Computed values

With PBEsol+DMFT, we obtain for Ni6InSb (P4/mmm, tetragonal) a theoretical energy gap of 0.00 eV.
With DFT-PBEsol, we obtain for TaMoNiAl (F-43m, cubic) (uniaxial strain ε = +1.5% along [001]) a theoretical energy gap of 0.00 eV.
With DFT-HSE06, we obtain for SnSi4 (I-4m2) (+2% biaxial strain in the (001) plane, other dimensions held) a theoretical energy gap of 0.85 eV.
Calculations on Nb3Fe8Zn (P3m1, trigonal) with DFT-PBEsol (remark: not the ground state) yield a theoretical energy gap of 0.00 eV.
Calculations on Pt3Ni3Cd2 (Pmmm, orthorhombic) with DFT-PBEsol yield a theoretical energy gap of 0.00 eV.
With M08-HX, we obtain for Sr2CuCrO3S (Pmmn, orthorhombic) (parallel magnetic moments) (remark: doubtful) a theoretical energy gap of 5.21 eV.
With DFT-HSE06, we obtain for CaYCo2Al (Imm2, orthorhombic) (remark: doubtful: it relaxed to a cell whose proportions differ from the given one's by over 8%) a theoretical energy gap of 0.00 eV.
With DFT-r2SCAN, we obtain for MgZn3TeSe3 (Cm, monoclinic) a theoretical energy gap of 1.52 eV.
Calculations on HfPdCu (I4mm, tetragonal) (biaxial ε∥ = -1.5%, (110) plane) with MVS yield a theoretical energy gap of 0.00 eV.
Calculations on KB2SbO6 (R-3, rhombohedral) with DFT-HSE06 yield a theoretical energy gap of 5.46 eV.
With DFT-HSE06, we obtain for PtIn2 (I4/mcm) a theoretical energy gap of 0.00 eV.
With HSE03, we obtain for W3Ag2Ni (P4/mmm) a theoretical energy gap of 0.00 eV.
With HSE06+D3(BJ), we obtain for P4S9 (tetraphosphorus nonasulfide) (P21/c, monoclinic) (uniaxial strain ε = +2% along [100]) a theoretical energy gap of 3.50 eV.
Calculations on CuNiO2 (Pmmm, orthorhombic) with DFT-HSE06 yield a theoretical energy gap of 0.00 eV. In the lab, CuNiO2 (phase not stated) shows a band gap of 2.4 eV (sol-gel film on p-Si).
Calculations on C7H6N2 (P21) (at 2 GPa) with HSE06+D3 yield a theoretical energy gap of 4.20 eV.
With HSEsol+SOC, we obtain for Ti3TaC3 (Cmcm, orthorhombic) (biaxial ε∥ = -0.8%, (010) plane) a theoretical energy gap of 0.00 eV.